Simulation summary

Compound; Case; Method; Remark; Result
reaction Ru(C2H5)Cp(CO)2* → Ru(cyclo[CCHCHCHCH])(C2H5)(CO)2* + H* on Ru(0001); -; optB88-vdW//rev-vdW-DF2; the same calculation in rev-vdW-DF2 missed its lab check; "transition-state energy relative to the adsorbed reactant 0.30 eV; saddle-point energy with respect to the gaseous reactant -2.34 eV"
dissociation of adsorbed NH2NH into adsorbed NHNH and H on Cu(111); -; rev-vdW-DF2; this method missed its lab check; transition-state energy relative to the adsorbed reactant 1.51 eV
c-[CCCH2CH2CCCH2CH]* → CCH2CH2CCCH2CHC* on Ir(111); -; RPBE//rev-vdW-DF2; -; transition-state energy relative to the adsorbed reactant 1.03 eV
reaction CH2CHCH(a) → CH2CHC(a) + H(a) on PtSi(011), Si termination, b < a < c axis convention; -; r2SCAN+rVV10//rev-vdW-DF2; the same calculation in rev-vdW-DF2 missed its lab check; transition-state energy relative to the adsorbed reactant 2.29 eV
the reaction Mo(C6H6)(CO)* → Mo(C6H6)* + CO* on Mo(110); -; rev-vdW-DF2; "this method missed its lab check; close to its periodic image, so may depend on the cell's size; an earlier saddle may be higher"; transition-state energy relative to the adsorbed reactant 0.67 eV
the reaction SiHCl3* → SiCl3* + H* on Si-terminated tetragonal MoSi2(112); -; r2SCAN+rVV10//rev-vdW-DF2; the same calculation in rev-vdW-DF2 missed its lab check; "transition-state energy relative to the adsorbed reactant 0.59 eV; saddle-point energy with respect to the gaseous reactant 0.18 eV"
elementary step SiF2I2* → SiFI2* + F* at the Ni/Si-terminated (111) surface of NiSi; -; rev-vdW-DF2; "this method missed its lab check; only an estimate, as no saddle converged"; "transition-state energy relative to the adsorbed reactant 1.03 eV; saddle-point energy with respect to the gaseous reactant 0.46 eV"
reaction cyclo[CH(SiH3)CHCHCHCH]* → (Cp)* + SiH3* on Sc/Si-terminated ScSi(010) (axes c < a < b); -; r2SCAN+rVV10//rev-vdW-DF2; "the same calculation in rev-vdW-DF2 missed its lab check; the program warned about an electronic state"; transition-state energy relative to the adsorbed reactant 0.44 eV
CpAl(CH3CH(CH2)CH3)(ads) → Al(CH3CH(CH2)CH3)(ads) + Cp(ads) on the Al/Ir-terminated (110) surface of IrAl; -; optB88-vdW//rev-vdW-DF2; "the same calculation in rev-vdW-DF2 missed its lab check; the saddle is mainly another motion than the bond's breaking"; transition-state energy relative to the adsorbed reactant 0.75 eV
adsorbed-state conversion of Ti(NH3)Cl into Ti(HCl)(NH2) on (100)-oriented TiN with nitrogen/titanium surface termination; -; rev-vdW-DF2; this method missed its lab check; transition-state energy relative to the adsorbed reactant 1.85 eV
Rh–O bond scission of RhO* to Rh* + O* over Rh(211); -; r2SCAN+rVV10//rev-vdW-DF2; "the same calculation in rev-vdW-DF2 missed its lab check; the slab's lower magnetic state isn't used"; transition-state energy relative to the adsorbed reactant 0.69 eV
the reaction CCHCHCHCCHC* → CCHCHCHC* + CHC* on Ni(111); -; optB88-vdW//rev-vdW-DF2; the same calculation in rev-vdW-DF2 missed its lab check; transition-state energy relative to the adsorbed reactant 0.86 eV
dissociation of adsorbed SiH2F2 into adsorbed SiHF2 and adsorbed H on the Si-terminated (021) surface of C49-TiSi2 (indexed with a < c < b); -; r2SCAN+rVV10//rev-vdW-DF2; the same calculation in rev-vdW-DF2 missed its lab check; "transition-state energy relative to the adsorbed reactant 0.08 eV; saddle-point energy with respect to the gaseous reactant -0.18 eV"
surface decomposition of SiBr2Cl* to SiBrCl* + Br* on the Si termination of tetragonal-phase WSi2(112); -; optB88-vdW//rev-vdW-DF2; the same calculation in rev-vdW-DF2 missed its lab check; transition-state energy relative to the adsorbed reactant 0.23 eV
amidinate ligand loss from adsorbed Al(iPr-amd)(CH3) to give Al(CH3)* and iPr-amd* on the mixed Al–Co termination of CoAl(110); iPr-amd: N,N'-diisopropylacetamidinate; RPBE//rev-vdW-DF2; -; transition-state energy relative to the adsorbed reactant 1.15 eV
elementary step CH3C(CH2)CH3* → CH3C(CH2)CH2* + H* at the Al/Ni-terminated (110) surface of NiAl; -; optB88-vdW//rev-vdW-DF2; the same calculation in rev-vdW-DF2 missed its lab check; "transition-state energy relative to the adsorbed reactant 0.96 eV; saddle-point energy with respect to the gaseous reactant 0.39 eV"
dissociation of adsorbed CH2CHCHC into CHCHCHC* and H* on Si-terminated NbSi2(10-12); -; optB88-vdW//rev-vdW-DF2; the same calculation in rev-vdW-DF2 missed its lab check; transition-state energy relative to the adsorbed reactant 0.78 eV
the reaction CCN* → C2* + N* on Al-terminated RuAl(100); -; RPBE//rev-vdW-DF2; a much lower path may exist; transition-state energy relative to the adsorbed reactant 2.62 eV
HCN_ad → CH_ad + N_ad on TaN(10-11) (ε phase, N termination); -; rev-vdW-DF2; "this method missed its lab check; the barrier may be too low, as DFT didn't follow the whole path"; "transition-state energy relative to the adsorbed reactant 2.08 eV; saddle-point energy with respect to the gaseous reactant -1.21 eV"